Q: What does ωB97M-V//r2SCAN+rVV10 give for the reaction O-H* + Ru(EtCp)2 → O-Ru(EtCp)* + EtCpH (Ru(EtCp)2 = bis(ethylcyclopentadienyl)ruthenium) at a full inhibitor layer of octylphosphonic acid (bound by OctPO3H2 + OH* → PC8H18O3* + H2O; 4.1 per nm²), less one molecule per cell, on non-crystalline SiO2 with 4.1 surface OH groups per square nanometer (1.45 nm² surface unit cell) (remark: not checked against measurements; from a constrained structure, not a true saddle; one patch of a glass that a learned potential made; the reference layer relaxed to a lower form; the slab has a lower form)?
A: The ΔETS (vs. separated reactants) is 2.73 eV and the activation barrier from the adsorbed state is 3.60 eV.

Task: estimate the RPBE//r2SCAN+rVV10 result for the reaction Ru(EtCp)(dmpd) → C14H19Ru* + H* (by C-H scission; Ru(EtCp)(dmpd) = (2,4-dimethylpentadienyl)(ethylcyclopentadienyl)ruthenium) on bare C54-TiSi2(001) (1.57 nm² cell) (remark: r2SCAN+rVV10 missed its lab check on barriers; a higher saddle may lie on the way; the slab has a lower form).
Answer: ΔETS (vs. separated reactants) 0.49 eV

Q: What does optB88-vdW//r2SCAN+rVV10 give for the reaction MoO2Cl2 → MoO2Cl* + Cl* at a full inhibitor layer of butanethiol (bound by BuSH + F* → C4H9S* + HF; 4.2 per nm²) on F-terminated amorphous HfO2 (6.7 F nm⁻²) (1.19 nm² surface unit cell) (remark: not checked against measurements; from a constrained structure, not a true saddle; one patch of a glass that a learned potential made; the slab has a lower form)?
A: The ΔETS (vs. separated reactants) is 0.34 eV, the activation barrier from the adsorbed state is 1.33 eV and the inhibitor-induced shift in transition-state energy (inhibited minus uninhibited surface, each at its best site) is 1.11 eV.

Task: estimate the r2SCAN+rVV10 result for the reaction [C4H9S]* + Ru(EtCp)2 → EtCp* + [C4H9S]Ru(EtCp) (Ru(EtCp)2 = bis(ethylcyclopentadienyl)ruthenium) at a full inhibitor layer of butanethiol (bound by BuSH → C4H9S* + ½ H2; 6.1 per nm²), less one molecule per cell, on pristine W(110) (1.48 nm² surface unit cell) (remark: not checked against measurements; from a constrained structure, not a true saddle; the reference layer relaxed to a lower form).
Answer: ΔETS (vs. separated reactants) 5.41 eV and activation barrier from the adsorbed state 6.00 eV

Q: What does optB88-vdW//r2SCAN+rVV10 give for the reaction [CH3O3S]* + Hf(NMe2)4 → NMe2* + [CH3O3S]Hf(NMe2)3* (Hf(NMe2)4 = tetrakis(dimethylamido)hafnium) at a full inhibitor layer of methanesulfonic acid (bound by MeSO3H → CH3SO3* + ½ H2; 5.4 per nm²) on bare Cu(111) (1.48 nm² cell) (remark: not checked against measurements; a lower path may exist; an inhibitor lifts off the surface, over an unknown barrier; from a constrained structure, not a true saddle; includes a rearrangement of the surface; other bonds change too; the reference layer relaxed to a lower form; the top may be a constrained point on the way into the layer)?
A: The ΔETS (vs. separated reactants) is -0.16 eV.

Q: What does optB88-vdW//r2SCAN+rVV10 give for the reaction Si-H* + MoF6 → Si-F* + MoHF5 on β-Si3N4(0001) (surface groups per nm²: 6.0 Si-H, 6.0 NH) (1.50 nm² surface unit cell) (remark: r2SCAN+rVV10 missed its lab check on barriers)?
A: The ΔETS (vs. separated reactants) is 0.35 eV.

Task: estimate the rev-vdW-DF2//r2SCAN+rVV10 result for the reaction Cu(hfac)2 → Cu(hfac)* + hfac* (Cu(hfac)2 = bis(hexafluoroacetylacetonato)copper) on bare Ru(0001) (1.57 nm² cell) (remark: r2SCAN+rVV10 missed its lab check on barriers; a higher saddle may lie on the way; an unconfirmed saddle).
Answer: ΔETS (vs. separated reactants) -3.77 eV

Q: What does optB88-vdW//r2SCAN+rVV10 give for the reaction [C4H10Si]H* + Ru(EtCp)2 → [C4H10Si]Ru(EtCp)* + EtCpH (Ru(EtCp)2 = bis(ethylcyclopentadienyl)ruthenium) at a full inhibitor layer of butylsilane (bound by SiH3(nBu) → SiC4H11* + ½ H2; 5.6 per nm²) on clean TiN(100) (1.78 nm² surface unit cell) (remark: not checked against measurements; from a constrained structure, not a true saddle; other bonds change too)?
A: The ΔETS (vs. separated reactants) is 7.25 eV and the activation barrier from the adsorbed state is 7.88 eV.

Q: What does rev-vdW-DF2//r2SCAN+rVV10 give for the reaction [C6H6N]* + Si(OH)(OtBu)3 → OH* + [C6H6N]Si(OtBu)3* (Si(OH)(OtBu)3 = tris(tert-butoxy)(hydroxy)silane) at a full inhibitor layer of aniline (bound by aniline → C6H6N* + ½ H2; 2.6 per nm²), less one molecule per cell, on pristine Mo(110) (1.54 nm² surface unit cell) (remark: not checked against measurements)?
A: The ΔETS (vs. separated reactants) is 0.22 eV, the activation barrier from the adsorbed state is 1.46 eV and the reaction energy with the products still adsorbed, referenced to the separated reactants is -0.99 eV.

Q: What does optB88-vdW//r2SCAN+rVV10 give for the reaction O-H* + MoO2Cl2 → O-MoO2Cl* + HCl at a full inhibitor layer of octylphosphonic acid (bound by OctPO3H2 → OctPO3H2*; 4.5 per nm²) on non-crystalline Al2O3 with 7.2 surface OH groups per square nanometer (1.11 nm² surface unit cell) (remark: not checked against measurements; an unconfirmed saddle; one patch of a glass that a learned potential made; the reference layer relaxed to a lower form; the slab has a lower form)?
A: The ΔETS (vs. separated reactants) is 1.78 eV and the activation barrier from the adsorbed state is 2.29 eV.

Q: What does r2SCAN+rVV10 give for the reaction Ru(chd)(CO)2* + H2 → RuH(CO)2(chd·H)* on hydroxylated monoclinic ZrO2(-111), with 4.5 bridging OH per nm², carrying the product of Ru(chd)(CO)3 → Ru(chd)(CO)2* + CO (1.33 nm² surface unit cell) (remark: not checked against measurements; other bonds change too; the reference surface relaxed to a lower form; the saddle may be that of another motion)?
A: The ΔETS (vs. separated reactants) is 0.74 eV.

Task: estimate the HSE06-D3(BJ)//r2SCAN+rVV10 result for the reaction Ge-H* + MoOCl4 → Ge-MoOCl3* + HCl on Si0.5Ge0.5(100), with OH on each dimer's Si and H on its Ge, on alternate sides of the row (1.22 nm² cell) (remark: r2SCAN+rVV10 missed its lab check on barriers; one random arrangement of the alloy).
Answer: ΔETS (vs. separated reactants) -0.96 eV